Computed values

| Formula | Case | Theory | Remark | log k upper limit (base 10, k in s⁻¹) for total one-step unimolecular decomposition at 100 °C | log k upper limit (base 10, k in s⁻¹) for total one-step unimolecular decomposition at 200 °C | log k upper limit (base 10, k in s⁻¹) for total one-step unimolecular decomposition at 300 °C | log k upper limit (base 10, k in s⁻¹) for total one-step unimolecular decomposition at 400 °C |
|---|---|---|---|---|---|---|---|
| gaseous WBr3 | 10 Pa in 100 Pa of N2 | unimolecular rate theory on PBE0-D3(BJ) | the same calculation in ωB97M-V missed its lab check on main-group rates; a ground state's spin is unsure | -36.3 | -26.0 | -19.4 | -14.8 |